DFT results

Crystal & System & Theory & Remark & Result \\
\hline
β-Si3N4(0001) with 6.0 NH2/nm² and 6.0 NH/nm² & band of the antisymmetric N-H stretch of NH2 bonded to Hf (3 modes per cell) at the reacting site before the step N-H* + N-Hf(NH2)3* → (N)2Hf(NH2)2* + NH3 (earlier: HfCl4 binds at N-H and loses Cl as HCl, then NH3 replaces the grafted group's Cl with NH2, releasing HCl (three times)), 1.5 nm² cell & PBEsol & not checked against measurements; rough, from few k-points & IR intensity per cell summed over both in-plane directions 2.6 km/mol \\
bare Rh(111) & band of the rock of CH3 bonded to two Rh (2 modes per cell) at the reacting site after the step OMe* → O* + CH3* (earlier: OMe is adsorbed alone), 1.0 nm² cell & PBEsol & not checked against measurements; the product may have lower forms & infrared intensity I⊥ (per cell, field perpendicular to the surface plane) 0.1 km/mol \\
Y2O3(111) (bixbyite, hydroxylated, 3.1 bridging OH/nm²) & band of the bend of OH bonded to three Y (the higher in wavenumber of 2 such; one mode per cell) at the reacting site before the step O-H* + SiMe3(NMe2) → O-SiMe3* + HNMe2, 1.9 nm² cell & rev-vdW-DF2 & not checked against measurements & infrared intensity I⊥ (per cell, field perpendicular to the surface plane) 0.4 km/mol \\
Si(100)-(2×1), with one OH and one H on each dimer, and every OH on the same side of the row & band of the bend of OH bonded to Si (mixed with the Si-O stretch of OH bonded to Si; motion of the slab's own bonds; 4 modes per cell), 1.2 nm² cell & rev-vdW-DF2 & not checked against measurements & infrared intensity I⊥ (per cell, field perpendicular to the surface plane) 79 km/mol \\